Computed values

crystal, space group, theory, result
I₇In₄Sc, C2/m, r2SCAN+rVV10, volume 38.7 Å³ per atom
Cs4AsBr, C2/c, hybrid DFT (HSE06), calculated least direct gap 0.48 eV; calculated band gap with spin-orbit coupling 0.42 eV; calculated least direct gap with spin-orbit coupling 0.46 eV
H₅NiSr₂, I4mm, DFT (r2SCAN), electron mass (in the ab plane) 1.2 m_e; electron mass (along c) 0.66 m_e
ordered KHg₀.₅Cd₀.₅Br₃, R3, r2SCAN+rVV10, electron density of states mass 0.37 m_e; effective density of conduction states at 300 K 5.7e+18 per cm³; distance to the next conduction band 3.88 eV; hole mass 0.96 m_e; hole density of states mass 4.7 m_e; effective density of valence states at 300 K 2.6e+20 per cm³
CrRb₄Se₄, P4₂/nmc, r2SCAN+rVV10, mean Bader basin volume (Rb) 30.5 Å³; mean Bader basin volume (Cr) 11.4 Å³; mean Bader basin volume (Se) 45.4 Å³
BiPdF6, Fm-3m, DFT (r2SCAN), interband ε2 (0.5 eV) 11; interband ε2 (0.75 eV) 7.3; interband ε2 (1 eV) 5.1; interband ε2 (1.25 eV) 1.9; interband ε2 (1.5 eV) 0.32; interband ε2 (2 eV) 0.40
ScZrPt2, Amm2, DFT (r2SCAN), resistivity times mean free path along worst axis 17.4 ×10⁻¹⁶ Ω m²
As₂BaPdRh, I4̄m2, DFT (r2SCAN), field gradient Vzz (Ba) -5.30 ×10²¹ V/m²; field gradient's asymmetry (Ba) 0.00; quadrupole coupling size (Ba) 30.3 MHz; highest NQR line (Ba) 15.1 MHz; field gradient Vzz (Rh) 2.05 ×10²¹ V/m²; field gradient's asymmetry (Rh) 0.00
BaBr₈Cs₆, R3̄, r2SCAN+rVV10, quadrupole coupling size (Ba) 4.16 MHz; highest NQR line (Ba) 2.08 MHz
VZn₂, I4/mmm, DFT (r2SCAN), interband ε2 (0.5 eV) 22; interband ε2 (0.75 eV) 34; interband ε2 (1 eV) 30; interband ε2 (1.25 eV) 17; interband ε2 (1.5 eV) 22; interband ε2 (2 eV) 28
Ba₂ClHI₂, P4̄m2, hybrid DFT (HSE06), calculated least direct gap 3.94 eV; calculated band gap with spin-orbit coupling 3.86 eV; calculated least direct gap with spin-orbit coupling 3.86 eV
KTa(AsO4)2, C2/m, DFT (r2SCAN), "electrons per atom (filled shells, K 3p) 6.0; band centre from the valence band top (filled shells, K 3p) -10.62 eV; electrons per atom (filled shells, Ta 5d) 2.3; band centre from the valence band top (filled shells, Ta 5d) -4.33 eV; electrons per atom (filled shells, As 4s) 0.5; band centre from the valence band top (filled shells, As 4s) -8.56 eV"
CrIr₂Mg, P4/mmm, DFT (r2SCAN), absorption of a small sphere in water (400 to 700 nm) 10 μm²/μm³; absorption of a small sphere in water (700 to 1350 nm) 3.1 μm²/μm³
elpasolite Br₆Cs₂NaY, -, r2SCAN+rVV10, elastic constant (C11) 43.5 GPa; elastic constant (C12) 9.5 GPa; elastic constant (C44) 9.2 GPa
lead bromochloride, Pnma, r2SCAN+rVV10 shifted to the HSE06 gap, refractive index at 589 nm (along a) 2.42; refractive index at 589 nm (along b) 2.44; refractive index at 589 nm (along c) 2.40
Ag₂Ba₅N₂, C2/m, r2SCAN+rVV10, colour CIELAB (L*) 67; colour CIELAB (a*) 1; colour CIELAB (b*) 2; colour CIELAB (C*) 2
Ca₂Pt, P6̄2m, DFT (r2SCAN), elastic constant (C11) 76.2 GPa; elastic constant (C12) 43.6 GPa; elastic constant (C13) 38.6 GPa; elastic constant (C33) 68.6 GPa; elastic constant (C44) 29.6 GPa
strontium orthoplumbate, Pbam, DFT (r2SCAN), hole mass (along b) 2.3 m_e; hole mass (along a) 3.9 m_e; hole mass (along c) 6.8 m_e
As₄GeSe₇, P3̄m1, GW (G₀W₀@r2SCAN), calculated least direct gap 0.68 eV; quasiparticle weight at valence top 0.76; quasiparticle weight at conduction bottom 0.76; calculated band gap with spin-orbit coupling 0.61 eV; calculated least direct gap with spin-orbit coupling 0.63 eV
AgCd₃F₁₂Rb₄, Im3̄m, DFT (r2SCAN), electron density of states mass 11 m_e; effective density of conduction states at 300 K 9e+20 per cm³; distance to the next conduction band of its spin 2.69 eV; hole mass 1.9 m_e; hole density of states mass 1.8 m_e; effective density of valence states at 300 K 6e+19 per cm³
AgAsNa₂O₄, Pmn2₁, DFT (r2SCAN), mean Bader basin volume (Na) 8.8 Å³; mean Bader basin volume (Ag) 23.4 Å³; mean Bader basin volume (As) 8.0 Å³; mean Bader basin volume (O) 17.3 Å³
L12 FePt₃, -, DFT (r2SCAN), permittivity at 633 nm (ε1) -19; permittivity at 633 nm (ε2) 42
Mg₂Pd₅Sn, Pbam, DFT (r2SCAN), interband ε2 (3 eV) 8.8; interband ε2 (5 eV) 6.0
La5Mg4Al, P4/mmm, DFT (r2SCAN), mean Bader basin volume (La) 31.2 Å³; mean Bader basin volume (Mg) 29.6 Å³; mean Bader basin volume (Al) 33.6 Å³